We ran r²SCAN on Co2Pt (Immm) and found that its interband ε_2 at 0.5 eV is 79, its interband ε_2 at 0.75 eV is 61, its interband ε_2 at 1 eV is 50, its interband ε_2 at 1.25 eV is 33, its interband ε_2 at 1.5 eV is 29 and its interband ε_2 at 2 eV is 23.
We ran r²SCAN on FeCo5Pt6 (Immm) and found that its D(E_F) is 0.71 per eV per atom.
When NbPtGa2 (P4/mmm) is calculated with r²SCAN, the reflectance at 450 nm is 50 %, the reflectance at 550 nm is 52 %, the reflectance at 633 nm is 52 % and the reflectance at 650 nm is 51 %.
When YSnTe (P4/nmm) is calculated with HSE06, the calculated energy band gap is 0.0 eV.